Simulation summary

crystal & space group & case & functional & remark & result \\
\hline
SrCa₂NSb & P4/mmm, #123 & - & r2SCAN & - & a 4.885 Å; c lattice constant 5.142 Å; calculated density 4.108 g/cm^3; mean nearest-neighbour (NN) spacing 2.670 Å; Ca–neighbour distance averaged over the 2 closest atoms 2.442 Å \\
Rb₂Au₆SnSi & R3m, #160 & - & revTPSS & doubtful: it includes the strain energy of another functional's geometry & formation energy from the elements -0.11 eV atom⁻¹ \\
Ca2Pd2Bi & P4/mbm & (100) surface, 7.8 Å film & r2SCAN+rVV10+SOC & doubtful & density of states within about 0.2 eV of the Fermi energy 0.367 states/eV per atom \\
Fr₂SnI₄ (100) surface & I4/mmm, #139 & 6.1 Å film & MS0 & - & electron affinity 3.04 eV \\